Simulation summary

a-SiO2 slab with 4.1 surface OH per nm², bis(1-dimethylamino-2-propoxo)copper adsorbed on a full inhibitor layer of (dimethylamino)trimethylsilane (bound by SiMe3(NMe2) + H* → SiC3H9* + C2H7N; 2.8 per nm²), A = 1.45 nm², P = 10 Pa / transition-state theory on r2SCAN+rVV10 (remark: not checked against measurements; crowded by its periodic images; one patch of a glass that a learned potential made; the slab has a lower form; with estimated vibrations) / log10 of the equilibrium fractional coverage by the intact molecule, ignoring reactions (250 °C): -9.2
amorphous TiO2 with 4.1 OH per nm², carrying the product of O-H* + MoO2Br2 → O-MoO2Br* + HBr, reaction MoO2Br* + H2 → MoHO2* + HBr, 1.46 nm² cell / r2SCAN+rVV10 (remark: one patch of a glass that a learned potential made; the precursor's own reaction is doubtful) / Bader charge of the reacting Mo atom at the transition state: 2.58 e / Bader charge of the reacting Br atom at the transition state: -0.47 e
a-Al2O3 slab with 7.2 surface OH per nm², reaction MoF6 → MoF5* + F* at a full inhibitor layer of (dimethylamino)trimethylsilane (bound by SiMe3(NMe2) + H* → SiC3H9* + C2H7N; 2.7 per nm²), A = 1.11 nm², P = 10 Pa / transition-state theory on HSE06-D3(BJ)//r2SCAN+rVV10 (remark: not checked against measurements; one patch of a glass that a learned potential made; the slab has a lower form; with estimated vibrations) / log10 of the net rate per site in s⁻¹, ignoring competing reactions (250 °C): -20.1 / log10 of the net rate per site in s⁻¹, ignoring competing reactions (400 °C): -16.0
clean tungsten (110) surface, WOCl4 adsorbed on a full inhibitor layer of butanethiol (bound by BuSH → C4H9S* + ½ H2; 6.1 per nm²), less one molecule per cell,, in-plane cell area 1.48 nm² / r2SCAN+rVV10 (remark: it binds more strongly between the inhibitors; the adsorbed precursor is ionized, so this holds only at about one per cell; the reference layer relaxed to a lower form) / shortest distance from the molecule's Cl to an inhibitor's H: 2.57 Å / height of the precursor's W above the undisturbed layer's top heavy atom: 1.0 Å / net Bader charge of the adsorbed molecule: -0.76 e